- RhPt (space group R-3m, #166): rSCAN (remark: doubtful) relative total energy (P4/mmm phase taken as zero) 9.13 meV atom⁻¹
- Sr2SSe (space group R3m): LDA (remark: doubtful: it includes the strain energy of another functional's geometry) relative total energy (P4/mmm phase taken as zero) 76.99 meV atom⁻¹